DFT (PBE) predicts that InSb (indium monoantimonide) has a bulk modulus B of 37 GPa. In experiments on it, the bulk modulus is 46 GPa (zincblende).
HSE06 hybrid DFT predicts that cubic barium metatitanate (space group Pm-3m, no. 221) ((110) in-plane biaxial strain of +1.5%, no out-of-plane cell relaxation) has a calculated direct band gap of 3.026 eV. When unstrained BaTiO3 (Pm-3m) is measured, the band gap is 3.41 eV (thermal gap from high-temperature equilibrium conductivity (above 600 C), conductivity minimum vs PO2).
MACE-MPA-0 (machine-learned potential) gives Sc3Y2N5 (space group C2/m) a cell volume per atom of 12.9 Å³/atom.
optB88-vdW predicts that FeC2N2S2 (space group P-1, no. 2) (remark: doubtful: it includes the strain energy of another functional's geometry) has an E_form of 0.00 eV per atom.
MACE-MPA-0+D3(BJ) (machine-learned potential) gives ZnSnS2 (space group Cm, no. 8) (remark: doubtful: it relaxed to a cell whose proportions differ from the given one's by over 8%) a G_VRH of 20.94 GPa, a Young's modulus (Voigt–Reuss–Hill average) of 54.35 GPa and a polycrystalline Poisson's ratio ν (Hill average) of 0.297.
DFT-LDA predicts that PdCo2Fe2 (space group I4mm, no. 107) (+1.5% (100) biaxial strain) has a calculated band gap of 0.00 eV.
PBE+D3 gives BiNa (space group P4/mmm, no. 123) a cell volume per atom of 27.7 Å³/atom.
rev-vdW-DF2 gives ordered SnZnS0.5Se1.5 (space group Pm, no. 6) (at p = 2 GPa) a mass density of 5.546 g/cc, an average nearest-neighbour interatomic distance of 2.468 Å and a first-shell ⟨d⟩ at the Zn site of 2.909 Å.
PET-OMAD-S+D3(BJ) (machine-learned potential) predicts that LiSbO2 (space group Pmma) (+1% biaxial strain in the (001) plane) (remark: doubtful: it relaxed to a cell whose proportions differ from the given one's by over 8%) has an E_strain of 0.369 meV/atom and an average in-plane stress (tensile positive) of 0.915 GPa.
DFT (PBE) predicts that WZ aluminium arsenide has a calculated direct band gap of 1.706 eV. In experiments on AlAs (phase not stated), the smallest direct gap is 3.05 eV (4 K).
TPSS gives LaTaO4 (space group P2/c) an effective mass of electrons of 1.62 m_0.
DFT (PBEsol) predicts that NiPtCo2 (space group P4/mmm, no. 123) has a c12 of 200.1 GPa, a c13 of 181.1 GPa, a c33 of 351.4 GPa, a c44 of 158.6 GPa, a highest spin moment of any atom of 1.778 μB and a polycrystalline Poisson's ratio ν (Hill average) of 0.283.